DFT results

crystal & system & theory & remark & Gibbs free energy of the reactant complex relative to the separated reactants at 25 °C [kJ/mol] & Gibbs energy of activation for TS1 measured from the separated reactants (Si-F formation and H transfer, 25 °C) [kJ/mol] & relative free energy ΔG of the adduct IM1 at 25 °C (separated reactants taken as zero) [kJ/mol] & Gibbs energy at 25 °C of the second transition state, where the silicon–oxygen bond forms, referenced to infinitely separated reactants [kJ/mol] & Gibbs free energy of the second intermediate (adduct) relative to the separated reactants at 25 °C [kJ/mol] & G_rel of the 3rd intermediate (adduct, T = 25 °C, zero at isolated reactants) [kJ/mol] \\
\hline
cleavage of the Si–O bond by HF in water for the SiF3-OSi(OH)F2 cluster model of SiO2 & 3 additional explicit water molecules, 1 M etchant, associative mechanism & ωB97M-V/C-PCM//B3LYP-D4 & this method missed its lab check & 17.7 & 29.8 & 8.0 & 22.6 & 25.2 & 4.2 \\